1. CeThSi4 (I-4m2): r²SCAN volume 20 Å³ per atom
2. monoclinic lithium vanadium oxide Li6V2O7 (C2/c): r²SCAN+rVV10 net moment 0.1 μB per atom
3. rhombohedral HgIn4Sb4Te (R3m): r²SCAN shear modulus 21 GPa, Young's modulus 53 GPa
4. monoclinic Er-U-Co compound Er2UCo2 (C2/c): r²SCAN (remark: 4f levels left out) calculated band gap 0.0 eV
5. rhombohedral barium manganese ruthenium oxide Ba2MnRuO6 (R-3m): r²SCAN volume 13 Å³ per atom
6. monoclinic yttrium bismuth sulfide Y3BiS6 (P2_1/m): an optimally tuned hybrid (PBE-based) tuned share of exact exchange at short range 27.4 %, spread of the Wannier function that it's tuned on 2.44 Å²
7. rhombohedral ordered Hg0.2Cd0.8S (R3m): HSE06 calculated least direct gap 1.54 eV
8. ScPt2In2 (Pmmn): r²SCAN density 10.95 g/cm³, energy above competing phases 10 meV/atom, cohesive energy 4.93 eV/atom, states at Fermi level 0.46 per eV per atom
9. tetragonal Ba4Sb2O (I4mm): HSE06 calculated band gap 1.2 eV
10. monoclinic Sc2GeO5 (C2/c): r²SCAN volume 12 Å³ per atom
11. Ba2ZnGe2O7 (P-421m), (101) surface: r²SCAN adsorption energy of NH3 on a metal or metalloid ion -1.09 eV
12. rhombohedral tantalum niobium carbide Ta2NbC2 (R-3m): PBEsol net moment 0.0 μB per atom
13. monoclinic barium gallium selenide Ba5Ga4Se10 (C2): r²SCAN bulk modulus 30 GPa
14. orthorhombic Bi2Se2S (Pnma): r²SCAN+rVV10 energy of formation -0.4 eV per atom
15. tetragonal yttrium tin selenide Y5SnSe4 (I4/m): r²SCAN+rVV10 shear modulus 44 GPa, Young's modulus 110 GPa
16. ErAsTe (Pnma): HSE06 (remark: 4f levels left out) calculated least direct gap 0.61 eV
17. monoclinic zinc aluminum sulfide Zn3Al2S6 (C2): r²SCAN net moment 0.0 μB per atom
18. rhombohedral zinc scandium gallium oxide ZnScGaO4 (R3m): HSE06 calculated least direct gap 4.25 eV
19. trigonal AlSiCN (P3m1), copper at an interstitial site (Cu_{i}): the study of a defect (r²SCAN, against HSE06's band edges) defect's formation energy in mid-gap, under the growth that favours it 4.77 eV, mid-gap cost of interstitial Cu from its element 4.77 eV
20. cubic La3SbO (Pm-3m): r²SCAN+rVV10 density 7.33 g/cm³, energy above competing phases 104 meV/atom, cohesive energy 5.47 eV/atom, states at Fermi level 0.97 per eV per atom
21. (10-1) monoclinic magnesium niobium nitride Mg2NbN3 surface (C2/m): r²SCAN ionization potential 4.5 eV
22. monoclinic CrSO4·3H2O (Cc): r²SCAN+U largest atomic moment 3.15 μB, magnetisation 0.00 T, lead of parallel spins over the best other order -2 meV per magnetic atom
23. Hf4TaOs5 (P4/mmm): r²SCAN volume 17 Å³ per atom
24. tetragonal lithium mercury gallium sulfide LiHg2GaS4 (I-42m): r²SCAN+rVV10 bulk modulus 54 GPa
25. hexagonal GeSb2Te4: r²SCAN+rVV10 exfoliation energy 20.3 meV/Å², exfoliation energy without the dispersion term 4.99 meV/Å²
26. Ta2Te3 (P63/mmc), (0001) surface: r²SCAN+rVV10 surface energy 0.2 J/m²
27. (112) orthorhombic molybdenum cobalt boride Mo2CoB2 surface (Immm): the study of adsorption in BEEF-vdW (on RPBE's structures) spread of the adsorption energy of CO over BEEF-vdW's ensemble 0.16 eV
28. (150) orthorhombic niobium nickel boride NbNiB surface (Cmcm), non-spin-polarized: r²SCAN surface energy 2.9 J/m²
29. orthorhombic gold silicide AuSi (Pnma): r²SCAN energy of formation 0.1 eV per atom
30. Rb2MgSnTe4 (I-42m), gap: HSE06, wavelength: 589, thickness: 500: r²SCAN with independent particles and HSE06's gap, at long wavelengths long-wave refractive index by independent particles 2.43, long-wave birefringence by independent particles 0.222
31. monoclinic TiTeSe (P2_1/m): r²SCAN+rVV10 energy of formation -1.1 eV per atom
32. (10-3) monoclinic Ge3AsTe6 surface (P2_1/m): r²SCAN+D4 work function 4.7 eV